At the LDA level, Sn substituting for Y in M'-YTaO4 (space group P2/c) (1 in 4) (remark: doubtful: it includes the strain energy of another functional's geometry) shows a substitutional energy of 7.47 eV.
At the r2SCAN+rVV10 level, a neutral Ge-on-Rh antisite in Rh2NiGe (space group Fm-3m) (32-atom cell) shows an electronic density of states near the Fermi level (within about 0.4 eV) of 0.792 states/eV per atom, a spin polarization near the Fermi level of -47.76 %, a total spin moment m_s of the cell of 7.773 Bohr magnetons and a largest local spin magnetic moment μ_spin of 0.730 Bohr magnetons.
At the HSE06 level, a (110) film of Ta5Mo4Co (about 9 Å thick, with Ru for the outermost Co) shows a net magnetization of 0.11 μB/atom.
At the r2SCAN level, Ag4ZnCdSi2S4Se4 (space group P1) shows an electron band mass of 0.18 m_e.
At the PBEsol level, W substituting for Mo in Zn2Mo3O8 (space group P63mc) (1 in 6) (remark: doubtful: this method may have relaxed the cell to another structure than the given one) shows an electronic density of states near the Fermi level (within about 0.4 eV) of 0.109 states/eV per atom.
According to M06-SX, Pb3Mn3P2TeO14 (space group P321) (remark: not the ground state) has a calculated widest band gap in the vicinity of the Fermi level of 3.951 eV, a calculated E_gap (HOMO-LUMO) of 3.951 eV and a largest local spin magnetic moment μ_spin of 4.593 Bohr magnetons.
At the r2SCAN level, the (100) tetragonal HfPt₂Cu surface (space group I4/mmm, No. 139) (thickness t = 5.9 Å) shows a surface energy of 2.40 J m-2.
At the HSEsol level, Sb_Nb in A15 Nb₃Au (4.17% Sb doping) shows an electronic density of states near the Fermi level (within about 0.4 eV) of 0.819 states/eV per atom.
According to HSE06+D3(BJ), a nanosheet of trigonal SbSe₂ (space group P3̄m1, No. 164) (1 layer thick) has an electronic density of states near the Fermi level (within about 0.2 eV) of 0.592 states/eV per atom.
According to PET-OMAD-S (machine-learned potential), hexagonal Y₂RhGa₃ (space group P6₃/mmc, No. 194) (remark: without LO-TO splitting) has a top zone-centre optical mode of 235 cm⁻¹.
According to PBEsol, a sheet of In2SeS has an electron affinity χ of 4.39 eV.
At the r2SCAN+rVV10 level, neutral Mo_Se (site 4 of 4) in rhombohedral WMoSe₄ (space group R3m, No. 160) (periodic cell with 24 atoms) shows a total spin moment m_s of the cell of 2 Bohr magnetons and a largest local spin magnetic moment μ_spin of 1.906 Bohr magnetons.
According to GAM, Ru substituting for Ag in AgAlO2 (space group Pna21) (1 in 8) (remark: doubtful: it includes the strain energy of another functional's geometry) has a substitutional energy of 2.72 eV.
At the PBEsol level, the (101̄0) rhombohedral Sc₄IrCu₂Al surface (space group R3̄m, No. 166) (thickness t = 4.0 Å) shows a work function φ of 3.29 eV.
According to optB86b-vdW, neutral V_Ru in tetragonal YRuIrSi₂ (space group I4̄m2, No. 119) (relative to the pure elements, supercell of 25 atoms) (remark: doubtful: it includes the strain energy of another functional's geometry) has a defect formation energy of 2.08 eV.
According to r2SCAN, orthorhombic Pb₄SeTe₃ (space group Cmmm, No. 65) has a unit cell dimension a of 9.119 Å, a b-axis length of 12.90 Å, a cell length c of 4.561 Å, a density of 7.991 g/cm³, a mean nearest-neighbour (NN) spacing of 3.188 Å and an average bond length from Te to its 6 closest atoms of 3.249 Å.
According to r2SCAN, rhombohedral Sc₃S₂ (space group R3̄m, No. 166) has a calculated bandgap of 0.00 eV.
According to OFR2, monoclinic Ag₃Al (space group C2/m, No. 12) (remark: doubtful: it includes the strain energy of another functional's geometry) has a formation energy per atom of -0.05 eV per atom.
At the r2SCAN level, rhombohedral CoAuSn₆ (space group R3̄, No. 148) shows a cell volume per atom of 24.0 A^3/atom.
At the BEEF-vdW level, neutral Ge_Co in cubic TiRuCoGe (space group F4̄3m, No. 216) (periodic cell with 32 atoms) shows an electronic density of states near the Fermi level (within about 0.4 eV) of 0.543 states/eV per atom and a largest local spin magnetic moment μ_spin of 0.997 Bohr magnetons.
According to HSE06, the (11-20) surface of CoCuAl3 (space group R3m) (4.1 Å film) has an electronic density of states near the Fermi level (within about 0.2 eV) of 0.244 states/eV per atom, a spin polarization near the Fermi level of 2.87 % and a largest local spin magnetic moment μ_spin of 2.005 Bohr magnetons.
At the r2SCAN level, Ag substituting for Cd in CdInSbS (space group R3m) (1 in 7) shows a unit cell dimension a of 4.393 Å, a cell length c of 21.59 Å, a mean dopant–neighbour distance over the 4 closest atoms of 2.690 Å and a relative change in volume per atom of -1.286 %.
At the HSE06 level, Ni substituting for Li in a sheet of LiH2N (8.33% Ni) shows a calculated widest band gap in the vicinity of the Fermi level of 3.433 eV, a calculated E_gap (HOMO-LUMO) of 3.433 eV, a total spin moment m_s of the cell of 1 Bohr magnetons and a largest local spin magnetic moment μ_spin of 0.980 Bohr magnetons.
According to PBEsol, Ca_Mg in rhombohedral Mg₂NiCu₃ (space group R3̄m, No. 166) (1 of 8 replaced) has a substitutional energy of -0.03 eV.
According to HSE06, the (010) monoclinic Y₂ScZr₃N₆ surface (space group C2/m, No. 12) (thickness t = 4.9 Å) (remark: doubtful: it includes the strain energy of another functional's geometry) has a surface energy of 2.65 J m-2.
At the MGGAC level, neutral Seᵢ in trigonal CsKSeF₆ (space group P312, No. 149) (periodic cell with 27 atoms) shows a total spin moment m_s of the cell of 2 Bohr magnetons and a largest local spin magnetic moment μ_spin of 1.119 Bohr magnetons.
According to PET-OMat-S (machine-learned potential), Au_Be in tetragonal Be₂Zn₂STe₃ (space group P4̄m2, No. 115) (1 of 8 replaced) has a substitutional energy of 1.05 eV.
According to PET-OMat-S (machine-learned potential), Sn_Fe (12-fold site) in epsilon-Fe₅Al₈ (1 of 10 replaced) has a substitutional energy of 2.01 eV.
According to HSE06, Au_Sn in rhombohedral SnSb₂Te₄ (space group R3̄m, No. 166) (1 of 4 replaced) (remark: doubtful: it includes the strain energy of another functional's geometry) has a substitutional energy of 1.07 eV.
In experiments on undoped AgGaSe2 (I-42d), the band gap is 1.83 eV. At the HSE06 level, P substituting for Se in chalcopyrite AgGaSe2 (space group I-42d) (1 in 16) shows a calculated widest band gap in the vicinity of the Fermi level of 0.738 eV, a calculated E_gap (HOMO-LUMO) of 0.599 eV, a total spin moment m_s of the cell of 1 Bohr magnetons and a largest local spin magnetic moment μ_spin of 0.329 Bohr magnetons.
At the PET-OMat-S (machine-learned potential) level, Te substituting for I in a sheet of RhClI2 (1 in 16) shows a substitutional energy of 0.62 eV.
At the rVV10 level, a nanosheet of monoclinic AsSe₂ (space group C2/m, No. 12) (1 layer thick) shows an electron band mass of 0.34 m_e.